First-principles data

Formula & Symmetry & System & Method & Remark & Result \\
\hline
W(110) on NbN(110) (rock salt structure) & - & - & r2SCAN+rVV10 & - & ideal work of separation 4.46 J m⁻²; effective work of adhesion min(W_sep, 2γ_metal) 4.46 J m⁻²; contact angle 81.9 degrees; interlayer distance at the interface 1.87 Å \\
Co3CuSi8 & P4/mmm & partner: SrTiO3(001) & r2SCAN+rVV10 & - & work of adhesion to the SrTiO3(001) surface from r2SCAN with the rVV10 van der Waals correction 2.40 J m⁻² \\
InxGa1−xAs (x = 0.6875)/In0.4375Al0.5625As0.625P0.375 heterostructure, (001) orientation, at the in-plane lattice constant of In0.75Al0.25As & - & - & HSE06 with spin–orbit coupling & - & conduction band offset (second layer relative to the first layer) 0.854 eV; valence band offset (first layer relative to the second layer) 0.293 eV; calculated E_g(first layer) 0.405 eV; calculated E_g(second layer) 1.55 eV \\
HfS2/MoSe2 bilayer & - & - & r2SCAN+rVV10 with HSE06 band edges & this method failed a lab check: barrier for holes & valence band offset (bottom layer relative to the top layer) 1.23 eV \\
Pnma CoB(110) on I4/mmm Ba2SnO4(001) & - & - & r2SCAN+rVV10 & this method failed a lab check: work of separation & ideal work of separation 1.23 J m⁻² \\
hexagonal Os(0001) covered by cubic Rh(111), fit 2 & - & - & r2SCAN+rVV10 & - & ideal work of separation 5.22 J m⁻²; minimum atom–atom distance between film and substrate 2.48 Å; ΔΦ (film relative to the substrate) -0.292 eV \\
cubic ZnGa2O4(100)/hexagonal InN(11-20) heterointerface & - & - & r2SCAN+rVV10 with HSE06 band edges & - & valence band offset (film relative to the substrate) -2.29 eV; conduction band offset (film relative to the substrate) 1.45 eV \\
orthorhombic Si2N2O(110)/cubic ZnAl2S4(100) heterointerface & - & - & r2SCAN+rVV10 with HSE06 band edges & - & valence band offset (film relative to the substrate) -0.505 eV; conduction band offset (film relative to the substrate) 2.73 eV \\
Na2Bi2ZrTi3O12 & P4 & - & r2SCAN & - & D_calc 6.21 g/cm^3; decomposition energy ΔE_d (compound minus competing phases) 58 meV atom⁻¹; cohesive energy E_c 5.68 eV atom⁻¹ \\
NaSbO3/Ca0.5Pb0.5SnO3 on SrTiO3(001) & - & - & a dielectric-dependent hybrid with spin–orbit coupling & this method failed a lab check: barrier for electrons & conduction band offset (second layer relative to the first layer) 1.83 eV \\
cubic Ir(111)/cubic ZnAl2S4(110) interface & - & - & r2SCAN+rVV10 with HSE06 band edges & this method failed a lab check: a barrier's change between two metals on one substrate & Schottky barrier height for electrons 1.66 eV; Schottky barrier height for holes 1.75 eV \\
Pm-3m HfRu(110) on Pnma MoO3(100) & - & - & r2SCAN+rVV10 & - & minimum atom–atom distance between film and substrate 2.04 Å; interface dipole -2.03 eV \\